First-principles data

* SnCrSrPbO6 (F-43m, no. 216): SCAN (remark: doubtful: the average over energy may be far from the value at the Fermi level itself, and can even change the other way) near-Fermi-level density of states (DOS, window half-width ≈ 0.2 eV) 0.408 states/eV per atom
* WY2 (I4/mmm, no. 139): r2SCAN+SOC near-Fermi-level density of states (DOS, window half-width ≈ 0.2 eV) 1.350 states/eV per atom, ⟨vF⟩ 3.148 10⁵ m/s
* Al3Mo2 (I4/mmm, no. 139), +1.2% (001) biaxial strain: GGA-PBEsol near-Fermi-level density of states (DOS, window half-width ≈ 0.2 eV) 0.517 states/eV per atom, E_strain 3.307 meV/atom, mean biaxial stress (tension positive) 2.722 GPa
* InAuCu2 (P4/mmm, no. 123): r²SCAN near-Fermi-level density of states (DOS, window half-width ≈ 0.2 eV) 0.271 states/eV per atom, ⟨vF⟩ 11.87 10⁵ m/s, G_VRH 36.90 GPa, Young's modulus (Voigt–Reuss–Hill average) 101.2 GPa, single-crystal elastic constant C11 174.3 GPa, single-crystal elastic constant C12 107.1 GPa
* Al4CuNi5 (P4/mmm, no. 123): revTPSS near-Fermi-level density of states (DOS, window half-width ≈ 0.2 eV) 0.459 states/eV per atom
* CuRb2Po2 (Ibam, no. 72): optB88-vdW near-Fermi-level density of states (DOS, window half-width ≈ 0.2 eV) 0.908 states/eV per atom
* AgLa3N3 (P4/mmm, no. 123): HSE near-Fermi-level density of states (DOS, window half-width ≈ 0.2 eV) 0.270 states/eV per atom, G_VRH 64.95 GPa, Young's modulus (Voigt–Reuss–Hill average) 164.4 GPa, single-crystal elastic constant C11 198.6 GPa, single-crystal elastic constant C12 83.06 GPa, single-crystal elastic constant C13 62.84 GPa
* ZrScP2 (R-3m, no. 166), -1.2% uniaxial strain parallel to [0001]: GGA-PBEsol near-Fermi-level density of states (DOS, window half-width ≈ 0.2 eV) 0.376 states/eV per atom, ⟨vF⟩ 6.258 10⁵ m/s, E_strain 1.083 meV/atom, longitudinal stress in uniaxial tension (+) or compression (−) -1.550 GPa
* VMoS2Se2 (P-6m2, no. 187): r²SCAN near-Fermi-level density of states (DOS, window half-width ≈ 0.2 eV) 0.270 states/eV per atom, spin polarization near EF -39.21 %, max. atomic spin moment ms 0.996 μB
* CuPt4Co3 (P4/mmm, no. 123): vdW-DF-cx near-Fermi-level density of states (DOS, window half-width ≈ 0.2 eV) 0.995 states/eV per atom, spin polarization near EF -58.02 %, max. atomic spin moment ms 1.893 μB
* Ga2Mg5Sr (Immm, no. 71): GGA-PBEsol near-Fermi-level density of states (DOS, window half-width ≈ 0.2 eV) 0.393 states/eV per atom
* Pd8Ru (I4/mmm, no. 139): LDA near-Fermi-level density of states (DOS, window half-width ≈ 0.2 eV) 1.811 states/eV per atom, spin polarization near EF 0.65 %, max. atomic spin moment ms 0.822 μB